{"formula": "bare Cu(111) substrate", "case": "ordered monolayer of the phosphonic acid C6H7O3P (R-PO(OH)2 → RPO3H* + ½ H2, R = phenyl), areal density 4.55 nm⁻², 2-molecule supercell", "xc": "optB88-vdW on rev-vdW-DF2 geometries", "remark": "not checked against measurements; noisy by about 0.05 eV", "work function Φ of the uncoated substrate [eV]": 5.09}
{"formula": "bare Mo(110) substrate", "case": "ordered monolayer of the phosphonic acid C4H11O3P (R-PO(OH)2 → RPO3* + H2, R = butyl), areal density 4.09 nm⁻², 2-molecule supercell", "xc": "optB88-vdW on rev-vdW-DF2 geometries", "remark": "not checked against measurements; noisy by about 0.05 eV", "work function Φ of the uncoated substrate [eV]": 4.85}